Simulation summary

compound	symmetry	functional	total magnetic moment per atom [μB per atom]
Am1 Ge1 O1	R-3m, #166	DFT (r2SCAN)	0.00